Simulation summary

Compound  Symmetry  System  Theory  Remark  Result
IrRh₂  -  film with its surfaces parallel to the (001) planes, approx. thickness 11 Å, Cu instead of the outermost Ir  PBEsol  -  density of states within about 0.2 eV of the Fermi energy 1.367 states/eV per atom
Ti2FeIr  Fm-3m  (110) surface, 8.5 Å film  rMS-RPBEl  -  density of states within about 0.2 eV of the Fermi energy 0.558 states/eV per atom; electron spin polarization in an energy window around E_F -16.97 %; maximum local spin moment 1.424 μ_B
Zr₃NbN₃(001) surface  Cmcm  thickness t = 9.2 Å  PBEsol  -  density of states within about 0.2 eV of the Fermi energy 0.539 states/eV per atom
VSiSb(100) surface  P4/nmm  thickness t = 5.3 Å  HSE12s  doubtful  density of states within about 0.2 eV of the Fermi energy 0.335 states/eV per atom
LaNiCuSi2  -  (100) film, about 8 Å thick (on the ordered crystal's own axes), with Zn for the outermost Cu  r2SCAN  -  density of states within about 0.2 eV of the Fermi energy 0.456 states/eV per atom
Au₂SnBi₂(010) surface  P2₁/m  thickness t = 8.6 Å  PBEsol  doubtful  density of states within about 0.2 eV of the Fermi energy 0.379 states/eV per atom
SmZn₂Al₂(100) surface  I4/mmm  thickness t = 4.1 Å  r2SCAN  not the ground state  density of states within about 0.2 eV of the Fermi energy 1.870 states/eV per atom; electron spin polarization in an energy window around E_F 65.81 %; maximum local spin moment 5.442 μ_B
Mo₅Ir₄Ni(101) surface  P4/mmm  thickness t = 10.8 Å  HSE06  -  density of states within about 0.2 eV of the Fermi energy 0.580 states/eV per atom
Hf₆ZrTi₂(101̄0) surface  P6/mmm  thickness t = 8.4 Å  HSEsol  -  density of states within about 0.2 eV of the Fermi energy 0.586 states/eV per atom
V₃W₂Mo₃(010) surface  Immm  thickness t = 6.5 Å  r2SCAN  -  density of states within about 0.2 eV of the Fermi energy 1.066 states/eV per atom
V₅Cr(100) surface  Cmmm  thickness t = 10.4 Å  PBEsol  -  density of states within about 0.2 eV of the Fermi energy 1.482 states/eV per atom
SrMgZnGa₂  I4̄m2  -  LDA  -  density of states within about 0.2 eV of the Fermi energy 0.405 states/eV per atom
Sc2ZrGa2  -  (101) film, about 12 Å thick (on the ordered crystal's own axes), with Al for the outermost Ga  HSE06  -  density of states within about 0.2 eV of the Fermi energy 0.677 states/eV per atom
La₃RhSe₂(110) surface  I4/mmm  thickness t = 12.1 Å  HSEsol  -  density of states within about 0.2 eV of the Fermi energy 0.438 states/eV per atom
In₃Te(001) surface  Pnma  thickness t = 12.9 Å  LDA  doubtful  density of states within about 0.2 eV of the Fermi energy 0.381 states/eV per atom
CoAg₃Cu₂(112̄0) surface  P3m1  thickness t = 4.1 Å  PBEsol  doubtful  density of states within about 0.2 eV of the Fermi energy 0.565 states/eV per atom